Computed values

1. NaFeC2N4 (space group Pnnm): r2SCAN meta-GGA maximal altermagnetic spin-splitting energy 0.45 eV, average altermagnetic spin splitting 0.076 eV, energy of the lowest non-altermagnetic order relative to the lowest altermagnetic order 38.8 meV per magnetic atom
2. KTl (space group P63/m): the learned potential PET-MAD, at its own relaxed structure and not DFT's MLIP-relaxed volume 53.04 Å3/atom, MLIP formation energy (MLIP-relaxed structures) -0.111 eV per atom, MLIP energy above competing phases (MLIP-relaxed structures) 94 meV atom⁻¹; vs experiment: KTl (Cmce): formation enthalpy = -0.293 eV/atom (298 K)
3. Au3IBr (space group Cmcm): r²SCAN+D4 calculated band gap 1.44 eV
4. VSrHO2 (space group P4/mmm): r²SCAN fit to orders, Monte Carlo Néel temperature TN from a fit to the energies of magnetic orderings 428 K; vs experiment: Néel temperature = 378 K